Calculated properties

B3LYP-D4/C-PCM with 12 explicit outer waters gives aqueous [Co(SO4)(OH)(H2O)4] (octahedral, singlet, ligand bound by 1 sulfuryl O; ligand, in any protonation state: sulfate) a mean bond length from Co to the ligand's sulfuryl O of 1.922 Å, a mean bond length from Co to hydroxide of 1.866 Å, a mean bond length from Co to water of 1.944 Å, a number of hydrogen bonds donated to the outer waters of 6 and a number of hydrogen bonds accepted from the outer waters of 7.